1. Ru(PhEt)(chd) adsorbed on Ru(10-15) precovered with 5.9 CO per nm², 1.69 nm² cell, PhEt: ethylbenzene, chd: 1,3-cyclohexadiene: r2SCAN+rVV10//rev-vdW-DF2 (remark: the same calculation in rev-vdW-DF2 missed its lab check on clean surfaces; a bond is so stretched that an adsorbate may be little more than its pieces; an adsorbate's ring lies on the surface, and has nearly left its metal) binding energy to the surface (negative if bound) -5.45 eV
2. Hf_1 on Ta(100): r2SCAN+rVV10 nearest-neighbour distance to Ta at the preferred adsorption site 2.82 Å, z_ad − z_top(clean) at the lowest-energy site 1.68 Å, QTAIM (Bader) charge at the minimum-energy site 0.22 e, unsigned Hirshfeld spin moment of the adatom in its ground-state adsorption site 0.86 μB
3. amorphous gallium-zinc oxide (1:1 Ga:Zn), O atom (bonded to 3 Ga; 3.12 Å from the defect) at an O vacancy holding one H (charge -1; as H on metal; the missing O was bonded to 2 Ga and 1 Zn; nearest metals Zn at 1.7 Å, Ga at 1.9 Å, Zn at 2.5 Å, Zn at 3.0 Å and Ga at 3.1 Å): HSE06 on r2SCAN geometries (remark: such values missed their lab check; a learned potential made the glass; metals trap two of the electrons; includes a lasting rearrangement of the glass) C_Q (e²qQ/h) of ¹⁷O 4.86 MHz
4. the reaction tmm* → CH2C(CH)CH2* + H* on Hf/N-terminated HfN(100), tmm: trimethylenemethane: harmonic transition-state theory on optB88-vdW//rev-vdW-DF2 (remark: the same calculation in rev-vdW-DF2 missed its lab check on barriers) 200 °C forward rate constant, log10(k/s⁻¹) -1.8, 300 °C forward rate constant, log10(k/s⁻¹) 0.8, 400 °C forward rate constant, log10(k/s⁻¹) 2.6, log10 of the reverse reaction rate per site in s⁻¹ at unit coverages and 300 °C 5.7
5. β-Ga2O3, Cd_Ga, charge 0, spin 1/2, on the Ga site with 6 O at a mean 2.00 Å, about C1 symmetry, nucleus: O with 2 Ga at 1.81 to 1.90 Å and 1 Cd at 2.17 Å, 3.42 Å from the atom with the most spin: DFT-HSE06 integrated p spin density inside the atomic PAW sphere 0.048 electrons
6. vacancy-compensated La-doped Pca2₁ HfO2, La on 12.5% of cation sites and vacancies on 3.12% of O sites, (001) film at -2% biaxial strain, one quasi-random Hf28La4O62 cell, lowest unconstrained path found for polarization reversal in 32 formula units: r2SCAN+rVV10 (remark: not checked against measurements; the polar phase is strongly distorted) polarisation switching barrier 80.6 meV per formula unit
7. C in No. 227, Ge substituting for C at the Lomer dislocation, Burgers vector 1/2⟨110⟩, line along ⟨110⟩, glide plane (001), core structure: 5/7 ring, one defect per 10.1 Å of line: dielectric-dependent r2SCAN hybrid on r2SCAN geometries (remark: the same calculation in r2SCAN missed its lab check in Si; the crystal between the cell's cores is strongly sheared) dislocation binding energy of the defect with charge 0, positive if attractive 5.62 eV
8. Zn substituting for Al near the a-Al2O3/a-InGaZnO4 interface, 0.0 Å into the amorphous InGaZnO4 from interface 1, at a site bonded to 5 O: DFT-HSE06 (remark: one site in one model) integrated spin density in charge state +1 0.00 μB, minimum bond length at the Zn atom (Zn–O bond), charge state +1 1.842 Å, intrinsic atomic orbital (IAO) partial charge of Zn in charge state +1 1.55 e
9. amorphous SiO2 with a surface Si-CH3 density of 4.1 nm⁻², etch step (*O)2Si(CH3)2 + HF(g) + NH3(g) → (*O)2SiF(CH3) + CH4(g) + NH3(g) (HF replacing CH3, with NH3 as the proton's relay), at the Si that starts bonded to O at 1.64, O at 1.65, C at 1.84 and C at 1.85 Å, whose 1.84 Å bond breaks, 1.45 nm² cell: RPBE//r2SCAN+rVV10 (remark: not checked against measurements; one patch of a glass that a learned potential made; one site of one small amorphous model) E(slab with both reactants co-adsorbed) − E(slab) − ΣE(isolated molecules) -0.49 eV
10. Mo2C in Pbcn, Ta migration by the vacancy mechanism, on Mo's site, paired with a vacancy of Mo, axes a < c < b, rich limits set by the pure elements or spontaneous vacancies, ignoring other compounds: DFT-r2SCAN (remark: this method missed its lab check; diffusion in real samples may be far faster) activation energy of diffusion with equilibrium vacancies, Mo-rich 5.09 eV, activation energy of diffusion with equilibrium vacancies, C-rich 4.83 eV
11. amorphous In-Ga-Zn oxide (In:Ga:Zn = 1:2:1), Ga atom (with a share of the trapped electrons; neighbours O at 1.89, 1.93 and 1.98 Å; nearest metal In at 2.60 Å; 2.78 Å from the defect) at interstitial H (charge -1; as a hydroxyl; nearest metals Zn at 2.3 Å, Zn at 2.4 Å, Zn at 2.6 Å, Ga at 2.8 Å and Ga at 3.5 Å): DFT-r2SCAN (remark: such values missed their lab check; a learned potential made the glass; metals trap two of the electrons, and in HSE06 such forms are almost never as stable as charge +1; includes a lasting rearrangement of the glass) C_Q(⁷¹Ga) 21.4 MHz, electric field gradient asymmetry parameter 0.68
12. zincite (ZnO), Ni_Zn, charge 0, spin 1, about Cs symmetry, nucleus: O with 4 Zn at 1.97 to 1.98 Å, 3.18 Å from the atom with the most spin: PBEsol on HSE06 geometries ¹⁷O C_Q -0.14 MHz, Voronoi spin population of the atom -0.001 electrons
13. alpha-Al2O3 in R-3c, Mg on Al's site next to Zr on Al's site, charge +1, spin 1/2, about C1 symmetry, nucleus: O with 3 Al at 1.86 to 1.95 Å and 1 Mg at 2.10 Å, 2.71 Å from the atom with the most spin: PBEsol on HSE06 geometries isotropic ¹⁷O hyperfine constant A_iso -1.77 MHz, anisotropic ¹⁷O hyperfine coupling constant b (A∥ = a + 2b) -5.13 MHz, ¹⁷O C_Q 2.74 MHz, Voronoi spin population of the atom 0.030 electrons
14. Zr(NEtMe)4 adsorbed on hydroxylated bixbyite In2O3(111), with 3.4 bridging OH per nm², coverage 0.56 per nm², reacted: ZrC12H33N4 (with H from the surface, on O): ωB97M-V//r2SCAN+rVV10 (remark: not checked against measurements; other products may be lower) ΔE_ads, reactive, from the gas phase (exothermic < 0) -2.24 eV
15. β-Si3N4(0001) with surface densities of 6.0 nm⁻² for NH2 and 6.0 nm⁻² for NH, band of the symmetric N-H stretch of weakly hydrogen-bonded NH2 bonded to Si (5 modes per cell) at the reacting site before the step N-MoF5* + N2H4 → N-MoF4(NHNH2)* + HF (earlier: MoF6 binds at N-H and loses F as HF; one surface proton had also moved), 1.5 nm² cell: rev-vdW-DF2 (remark: not checked against measurements) IR intensity per cell from the dynamic dipole normal to the surface 30 km/mol
16. SiHI2* dissociation into SiI2* + H* on ScSi(010) (Sc/Si termination, c < a < b setting): rev-vdW-DF2 (remark: this method missed its lab check; only an estimate, as no saddle converged; a reactant or product has no intact minimum; further bonds break past the saddle) intrinsic activation energy of the surface step, from the adsorbed reactant 0.32 eV
17. single interstitial Ni atom in a-As2Se3, charge +2, Fermi level at mid-gap, mean over cells' lowest sites: DFT-r2SCAN (remark: not checked against measurements; a learned potential made the glass; the guest binds to a flaw of the glass in some cells) heat of solution relative to bulk Ni 0.77 eV, solution energy relative to a free nickel atom -3.82 eV
18. C on O's site with added H near the interface of amorphous Al2O3 on amorphous In3GaZn2O8, 5.3 Å into the amorphous In3GaZn2O8 from interface 1: DFT-HSE06 (remark: one site in one model; one charge is only metastable; the glass itself may hold the carrier; the passivant doesn't stay bonded at the defect; includes a wider rearrangement of the stack; an unsure charge correction; its depth differs with its charge; this method missed its lab check) (+7/+5) charge transition level above the VBM of amorphous In3GaZn2O8 2.33 eV
19. Mg3CdTe4 in P-43m, Pt on Cd's site, an ordered alloy: r2SCAN+rVV10 with HSE06 band edges E_ZPL (hole capture, initial charge -1) 1.67 eV, Franck-Condon shift d_FC for capture of a hole by a center of charge -1 0.28 eV, mean phonon energy E_ph for capture of a hole by the -1 charge state 21 meV, lower limit on the Huang–Rhys factor for hole capture by a center of charge -1 13.6, classical hole capture barrier (q = -1) 1.71 eV, full width at half maximum of the emission band at 300 K for hole capture at charge -1 0.29 eV
20. hydroxylated (111) surface of MgO with a bridging OH coverage of 13.1 nm⁻², C atom (bonded to 2 F, and to O of the surface) of intact adsorbed CF2, coverage 1.09 per nm²: r2SCAN on r2SCAN+rVV10 geometries (remark: at best metastable, as a reacted form is lower) ground-state QTAIM charge of C 1.19 e, final-state Bader charge of C, including the core-hole charge 0.74 e, increase in the adsorbate's Bader electron population with the core hole (an overestimate of the charge transfer) 0.63
21. amorphous indium-gallium oxide (1:2 In:Ga), H atom (of a hydroxyl; nearest O at 0.981 and 1.86 Å; its O has Ga at 1.81 Å (which has 4 O), Ga at 2.06 Å (4 O)) at interstitial H (charge -1; as a hydroxyl; nearest metals Ga at 2.4 Å, Ga at 2.5 Å, Ga at 2.7 Å, Ga at 2.8 Å and In at 3.2 Å): LAK on r2SCAN geometries (remark: such values missed their lab check, which had only other elements; a learned potential made the glass; it may ionize in a larger cell; metals trap two of the electrons, and in HSE06 such forms are almost never as stable as charge +1) ²H QCC (C_Q) 0.240 MHz, electric field gradient asymmetry parameter 0.09
22. N-covered CoSi2(111), Si-Co-Si trilayer terminated (16.4 N per nm², starting from the bare surface), reaction 1/2 N2(g) → N(surface), 1.10 nm² cell: r2SCAN+rVV10 (remark: not checked against measurements; a rebuilt layer, which a real surface needn't reach; r2SCAN+rVV10's magnetism here may be an artefact) mean energy change of the reaction on going from zero to this coverage -1.39 eV, mean energy of reaction for raising the coverage from 12.8 per nm² to this value -1.19 eV
23. zircon-type HfSiO4, Ti_Hf, charge -2, spin 1, about Cs symmetry, nucleus: Si with 4 O at 1.60 to 1.63 Å, 3.53 Å from the atom with the most spin: DD-PBE0 on HSE06 geometries (remark: the isotropic part lacks core polarization) ²⁹Si a_iso -3.46 MHz, axial component b of the ²⁹Si hyperfine tensor (A∥ = a + 2b) 0.36 MHz
24. TiO2 in No. 141, anatase structure, in shear on (010) along [100], other stresses relaxed: DFT-r2SCAN (remark: past the first instability in r2SCAN) lowest vibrational frequency of a small supercell strained 17.5% in shear (rigid translations removed, imaginary shown as negative) -0.59 THz, lowest vibrational frequency of a small supercell strained 21% in shear (rigid translations removed, imaginary shown as negative) -2.52 THz, lowest vibrational frequency of a small supercell strained 35% in shear (rigid translations removed, imaginary shown as negative) -5.49 THz